Computed values

When a 2D sheet of Po2Bi2S (R-3m, no. 166) (2 ML) is calculated with HSE06+D3, the theoretical E_gap is 0.73 eV. We ran DFT (r2SCAN) on the (100) surface of cobalt phosphosulphide (CoPS) (Pca21, no. 29) (10.7 Å thin film) and found that its theoretical E_gap is 0.35 eV. Experimentally, bulk CoPS (pyrite-type derivative, tetragonal) has a band gap of 0.4 eV (298 K). When Ba4AgGe (C2/c) is calculated with hybrid DFT (HSE06), the theoretical E_gap is 0.00 eV. We ran r²SCAN+D3(BJ) on RbLi2AcBi2 (C2/m) and found that its theoretical E_gap is 1.02 eV.